Crystal  Symmetry  System  Method  Remark  Result  experiment
YInBi2  P4/mmm  (110) surface, 11.8 Å film  r2SCAN+rVV10  doubtful: it includes the strain energy of another functional's geometry  surface energy per unit area 0.60 J/m^2  -
NiB (nickel monoboride)  No. 63  Li_{Ni} center, substituted fraction x = 1/12  MS-B86bl  doubtful: it includes the strain energy of another functional's geometry  substitution energy E_sub 0.84 eV  -
AlGa2Ni  No. 11  -  PBEsol  -  cell parameter a 3.530 Å; unit-cell edge length b 7.547 Å; c 4.651 Å  -
AuIn2Ni2  No. 156  Ag_{Ni} center (next to 6 Au, 2 In and 3 Ni), substituted fraction x = 1/12  LDA  -  DOS within ~0.4 eV of EF 0.541 states/eV per atom  -
MnCo5  P4/mmm  (101) surface, 7.1 Å film  r²SCAN  doubtful  electron work function 4.44 eV  -
Pb4Se5Sn (1 0 0)  No. 12  6.2 Å slab  r2SCAN+rVV10  -  calculated minimum vertical band gap 0.649 eV  -
Br2Cl4K2Mn  No. 139  -  PET-OMat-S (machine-learned potential)  -  volume 28.8 Å³ per atom  -
IrPt20Rh15  No. 8  -  PBEsol  -  DOS within ~0.4 eV of EF 1.537 states/eV per atom  -
Zr8PdPt7Sn2Ge2Si4  Cm  -  HLE16  -  calculated energy band gap 0.88 eV  -
InS4Sb  No. 10  ultrathin sheet, layer count 2  LDA  -  calculated energy band gap 0.24 eV  -
AgCoY2 (1 1 0)  No. 123  9.5 Å slab  PBEsol+DMFT  -  highest long-lived on-site d-electron moment in the paramagnetic (PM) phase 0.293 μ_B; max. instantaneous d moment 1.481 μ_B; quasiparticle mass enhancement 1.204  -
TiNi2Cu  P4/mmm  neutral Ni-on-Cu antisite, 32-atom cell  HSE06  -  DOS within ~0.4 eV of EF 0.268 states/eV per atom  -
S3Zr2  No. 148  Hf_{Zr} center (site 2 of 3), substituted fraction x = 1/16  HSE06  doubtful: it includes the strain energy of another functional's geometry  substitution energy E_sub 0.20 eV  -
AsBi2S2 (0 1 0)  No. 12  8.1 Å slab  LDA  -  electron affinity (EA) 5.02 eV  -
Al2Ni2PtRu  No. 99  -  r²SCAN  -  cell parameter a 2.827 Å; c 9.471 Å; theoretical density 10.25 g/cm3; mean distance to the closest neighbouring atom 2.496 Å; minimum distance between any two atoms 2.414 Å  -
VO2 (vanadium(IV) oxide)  No. 87  (1 0 0)-oriented surface, 15.0 Å slab  SOGGA  -  electron work function 5.54 eV  VO2 (P21/c): work function 4.81 eV
CrIr5 (0 1 0)  No. 65  5.7 Å slab  PBEsol  -  surface energy per unit area 3.09 J/m^2  -
F6HfTi  No. 225  S_{F} center, substituted fraction x = 1/24  r²SCAN  -  DOS within ~0.4 eV of EF 0.270 states/eV per atom; spin polarization near EF 100 %; total spin magnetic moment of the cell 7 μ_B; largest local magnetic moment (spin contribution) 1.392 μ_B  -
RbCo3O6  -  (010) film, about 13 Å thick (on the ordered crystal's own axes), with Ir for the outermost Co  PBEsol+U  -  total magnetic moment per atom 0.60 μB per atom  -
Ge8Si5Sn3  No. 160  P_{Ge} center (site 4 of 8), 4.17% P doping  EV93  -  DOS within ~0.4 eV of EF 0.136 states/eV per atom  -
NiRhSb2Ti2  No. 160  V_{Ni}× center, 24 atoms/cell  PBEsol+DMFT  -  highest long-lived on-site d-electron moment in the paramagnetic (PM) phase 0.231 μ_B; max. instantaneous d moment 1.639 μ_B  -
GaAl4P4As  Cm  -  PBEsol  -  volume 20.9 Å³ per atom  -
C3NbTaTi2 (11-20)  No. 160  4.6 Å slab  BLYP  -  electron work function 2.98 eV  -
BiIn3Mg12  No. 123  -  rev-vdW-DF2  doubtful  DOS within ~0.4 eV of EF 0.386 states/eV per atom  -
IrNaO6Pb2  No. 146  V_{Na}× center, 40 atoms/cell  LDA  -  DOS within ~0.4 eV of EF 0.408 states/eV per atom  -
Ag2Au3Ba3 (0 1 0)  No. 63  11.6 Å slab  LDA  -  electron work function 1.63 eV  -
IrO4Y (0 0 1)  No. 14  7.2 Å slab  HSE06  doubtful: it includes the strain energy of another functional's geometry  surface energy per unit area 1.20 J/m^2  -
CrF6LiSr  No. 149  Sr_{i}× center, 27-atom simulation cell, with respect to the elemental phases  HSE06  doubtful: it includes the strain energy of another functional's geometry  energy of formation -0.79 eV  -
BaSiSnSrZn2  No. 156  Zn_{Sn}× center, 24-atom simulation cell, with respect to the elemental phases  HSE06  doubtful: it includes the strain energy of another functional's geometry  energy of formation 1.40 eV  -
GeSnTe2 (0 1 0)  No. 8  6.4 Å slab  r²SCAN  -  electron affinity (EA) 4.22 eV  -
Ba4Bi2O (1 0 0)  No. 107  5.2 Å slab  r²SCAN  -  mean distance to the closest neighbouring atom 2.923 Å; film thickness measured between the outermost atomic centers 4.550 Å; minimum distance between any two atoms 2.486 Å  -
OZr4  No. 148  C_{O} center (site 1 of 2), substituted fraction x = 1/6  r²SCAN  -  cell parameter a 5.663 Å; c 31.25 Å; mean distance between the dopant and its 6 nearest neighbours 2.271 Å; volume change per atom 0.810 %  -